DFT results

Within DFT-PBE, SnGe7 in P-43m (on the lattice of SnSi7) is found to have an average nearest-neighbor distance ⟨dNN⟩ of 2.417 Å and a ⟨dNN⟩ (Ge site, 4-fold coordination) of 2.419 Å.
WMoS2Se2 in Cm, #8 (+1.2% shear strain between [010] and [001]) was studied in PBE+D3(BJ), where its average nearest-neighbor distance ⟨dNN⟩ equals 2.442 Å, its minimum first-shell distance around S equals 2.400 Å and its maximum distance from S to its first-shell neighbors equals 2.415 Å.
SrAgMnAs2 in I-4m2 (on the lattice of SrCuMnAs2) was studied in DFT-r2SCAN, where its average nearest-neighbor distance ⟨dNN⟩ equals 2.716 Å and its ⟨dNN⟩ (Ag site, 4-fold coordination) equals 2.581 Å.
the Pd-In-Sn compound PdInSn2 in P-3m1, #164 (+2.4% biaxial strain in the (10-10) plane, other dimensions held) was studied in DFT-PBEsol, where its average nearest-neighbor distance ⟨dNN⟩ equals 2.786 Å, its minimum first-shell distance around Pd equals 2.776 Å and its maximum distance from Pd to its first-shell neighbors equals 2.809 Å.
Ni8CN in Fm-3m, #225 (on the lattice of Fe8CN) was studied in DFT-PBE, where its average nearest-neighbor distance ⟨dNN⟩ equals 2.044 Å and its mean first-shell distance ⟨R⟩ for the Ni site equals 2.412 Å.
Within rev-vdW-DF2, Ge2SSe in P21/m (+3.6% biaxial strain in the (001) plane, other dimensions held) is found to have an average nearest-neighbor distance ⟨dNN⟩ of 2.498 Å, a minimum first-shell distance around Ge of 2.437 Å and a maximum distance from Ge to its first-shell neighbors of 2.623 Å.
Within DFT-PBEsol, VMn in Pm-3m (-3% biaxial strain in the (001) plane, other dimensions held) is found to have an average nearest-neighbor distance ⟨dNN⟩ of 2.408 Å, a minimum first-shell distance around V of 2.408 Å and a maximum distance from V to its first-shell neighbors of 2.408 Å.
Within r2SCAN+rVV10, InBN2 in P-6m2, #187 (on the lattice of GaBN2) is found to have an average nearest-neighbor distance ⟨dNN⟩ of 1.689 Å and a ⟨dNN⟩ (In site, 3-fold coordination) of 1.689 Å.
Within DFT (LDA), gadolinium sesquioxide (Gd2O3) in P-3m1, #164 (on the lattice of Y2O3) is found to have an average nearest-neighbor distance ⟨dNN⟩ of 2.246 Å and a ⟨dNN⟩ (Gd site, 7-fold coordination) of 2.336 Å.
InGa3Al2As6 in C2 (+3.6% shear strain between [001] and [010]) was studied in DFT-PBE, where its average nearest-neighbor distance ⟨dNN⟩ equals 2.493 Å, its minimum first-shell distance around Al equals 2.477 Å and its maximum distance from Al to its first-shell neighbors equals 2.526 Å.
dichromium tritelluride (Cr2Te3) in R-3, #148 (+1% biaxial strain in the (11-20) plane, other dimensions held) was studied in DFT-PBEsol, where its average nearest-neighbor distance ⟨dNN⟩ equals 2.693 Å, its minimum first-shell distance around Cr equals 2.686 Å and its maximum distance from Cr to its first-shell neighbors equals 3.100 Å.
Within PBE+D3(BJ), cadmium dibromide (CdBr2) in R-3m, #166 (on the lattice of CdCl2) is found to have an average nearest-neighbor distance ⟨dNN⟩ of 2.735 Å and a ⟨dNN⟩ (Br site, 3-fold coordination) of 2.735 Å.
Within DFT-PBE, barium calcium tin oxide (Ba2CaSn3O9) in P4/mmm, #123 (on the lattice of Ba2CaTi3O9) is found to have an average nearest-neighbor distance ⟨dNN⟩ of 2.146 Å and a ⟨dNN⟩ (Sn site, 6-fold coordination) of 1.993 Å.
Within DFT-r2SCAN, cadmium zinc oxide (CdZnO2) in P3m1, #156 (-1.5% biaxial strain in the (0001) plane, other dimensions held) is found to have an average nearest-neighbor distance ⟨dNN⟩ of 2.028 Å, a minimum first-shell distance around O of 1.926 Å and a maximum distance from O to its first-shell neighbors of 2.189 Å.
yttrium tantalum selenide (YTaSe4) in P-6m2, #187 (on the lattice of InTaSe4) was studied in r2SCAN+D3(BJ), where its average nearest-neighbor distance ⟨dNN⟩ equals 2.710 Å and its ⟨dNN⟩ (Y site, 6-fold coordination) equals 2.804 Å.
A 2D slab of HfNbSe2Te2 was studied in DFT-PBE, where its average nearest-neighbor distance ⟨dNN⟩ equals 2.700 Å, its geometric thickness (center to center of the outermost atoms) equals 3.466 Å, its unit-cell parameter a equals 3.707 Å, its unit-cell parameter b equals 6.439 Å and its ⟨dNN⟩ (Nb site, 6-fold coordination) equals 2.732 Å.